First-principles data

Q: What does rev-vdW-DF2 give for cyclo[CH(O)CH2CH2CHCHCH] adsorbed on Ru(0001)?
A: The net Bader charge of the adsorbate is -0.75 e, the work function change upon adsorption at one adsorbate per 1.02 nm² is -0.96 eV and the highest-frequency harmonic mode of the adsorbate is 3010 cm-1.

Task: estimate the LC-ωPBE-D3(BJ)/SMD//B3LYP-D4 result for the aqueous cleavage of the Zn-O bond of Zn(OH)(H2O)2-OGa(OH)2(H2O) (a cluster model of an oxide of In, Ga, Zn or Sn, such as IGZO or ITO) by F⁻ (3 extra explicit H2O, [etchant] = 1 M, incoming ligand coordinates to the metal first) (remark: this method missed its lab check; the metal has fewer neighbors than in many solids, so may react far more easily than its film; the metal may hold too few waters; ωB97M-V's barriers on metals are below measured ones; forms with a further bridge, which can be much lower, were left out).
Answer: effective activation Gibbs energy at 25 °C (maximum rise above the lowest preceding minimum, reactants included) 36.5 kJ mol⁻¹ and log10(k_Eyring/s⁻¹) per bond at 25 °C with 1 mol/L etchant 6.4

Q: What does r2SCAN + Boltzmann transport with a constant relaxation time give for Ca5Ge3 in I4/mcm (r2SCAN structure) (remark: this method missed its lab check on Hall coefficients for a constant mean free path; the structure isn't fully relaxed; its Fermi surface is small, so slight doping could change this greatly; a component's sign depends on the scattering that is assumed)?
A: The 295 K ordinary Hall coeff. (low field, B along a, − for electrons, + for holes) is -185 ×10⁻¹⁰ m³/C, the low-field ordinary Hall coefficient RH at 295 K for B ∥ c is -274 ×10⁻¹⁰ m³/C and the ordinary Hall coefficient R0 in the weak-field limit at 295 K, averaged over directions (negative for electron-like carriers) is -215 ×10⁻¹⁰ m³/C.

Q: What does r²SCAN give for Fe:Hf0.5Zr0.5O2 in the antipolar Pbca phase, 12.5 cation% Fe, with compensating V_O on 3.12% of O sites (stress-free, Hf14Zr14Fe4O62 SQS supercell, one configuration) (remark: not checked against measurements)?
A: The pseudocubic short-axis length is 5.031 Å, the intermediate pseudocubic lattice constant is 5.045 Å and the longest edge of the pseudocubic cell is 5.211 Å.